GGA-PBE run on W2MoReSe8 in P3m1, trigonal, at 8 GPa finished: magnetic moment = 0.0 μB/atom
r²SCAN run on CrFeBr6, sheet finished: magnetic moment = 0.2 μB/atom
r2SCAN+rVV10 run on MoReSe4 in P-6m2, hexagonal finished: magnetic moment = 0.2 μB/atom
GGA-PBEsol run on MgMnTe2 in P-4m2 (remark: not the ground state) finished: magnetic moment = 1.2 μB/atom
GGA-PBE run on ZrCrSb2 in P-3m1, trigonal (remark: not the ground state) finished: magnetic moment = 0.7 μB/atom
GGA-PBE run on Mg4CuO5 in I4/m finished: magnetic moment = 0.1 μB/atom
LDA run on CoNiAl2 in P4/mmm, tetragonal finished: magnetic moment = 0.0 μB/atom
GGA-PBE run on MoCo2Al in Fm-3m finished: magnetic moment = 0.7 μB/atom